Simulation summary

## Ge2O(BO3)2 in #8
r²SCAN results
formation energy from the elements: -2.1 eV per atom

## Li2BeO2 in #72
r²SCAN results
formation energy from the elements: -2.4 eV per atom

## K4Fe3GaO8 in #9
PBE0 results
formation energy from the elements: -1.8 eV per atom

## Ca3RuO5 in #2
r²SCAN results
formation energy from the elements: -2.5 eV per atom

## Cs5Rb19Te12 in #189
GGA-PBEsol results
formation energy from the elements: -1.0 eV per atom

## PaNiAg4 in #10
r²SCAN results
formation energy from the elements: -0.1 eV per atom

## BiInSe3 in #1, NSP calculation
r2SCAN+rVV10 results
formation energy from the elements: -0.5 eV per atom

## AcCoO3 in #221
r2SCAN+U results
formation energy from the elements: -2.5 eV per atom

## CoNi3Si4 in #6
r²SCAN results
formation energy from the elements: -0.5 eV per atom

## Zn2Nb2Te5 in P1
r2SCAN+rVV10 results
formation energy from the elements: -0.5 eV per atom

## MoSeF7 in #156
r2SCAN+U+rVV10 results
formation energy from the elements: -2.2 eV per atom

## RhInSb2 in #71
r2SCAN+rVV10 results
formation energy from the elements: -0.3 eV per atom

## SmFe10Si2 in #71
r²SCAN results
formation energy from the elements: -0.2 eV per atom

## HfNbSi2 in #31
r²SCAN results
formation energy from the elements: -0.7 eV per atom

## Ca2La7Ni3N9 in #12
r²SCAN results
formation energy from the elements: -1.2 eV per atom

## YCoTiI7 in C2/m
r2SCAN+U+rVV10 results
formation energy from the elements: -1.0 eV per atom